{"formula": "Cd₂SSe", "sg": "#115", "case": "(001) plane strained biaxially by -3.6%, remaining dimensions unchanged", "xc": "HSE06@PBE", "computed electronic band gap [eV]": 1.65}
{"formula": "Ta₅Nb", "sg": "#10", "case": "+1.2% uniaxial strain parallel to [001]", "xc": "revPBE", "remark": "doubtful: it includes the strain energy of another functional's geometry", "total energy per atom referenced to zero strain [meV/atom]": -2.453}